Computed values

Within r2SCAN+rVV10, cluster of 4 In atoms on Rh(111) (most stable structure located, not reacted with the substrate) (remark: this method missed its lab check; the slab's magnetism may be an artefact) is found to have an E$_{b}$ = [n E$_{adatom}$/slab − E$_{cluster}$/slab − (n − 1) E$_{slab}$]/n of 0.09 eV, an energy cost of splitting off one atom as an isolated adatom of 0.17 eV, a cohesive energy per atom of the adsorbed cluster, including its bonding to the surface, vs. free atoms (positive = bound) of 3.81 eV and a ΔE of fission into supported clusters of size 2 and 2 of 0.22 eV.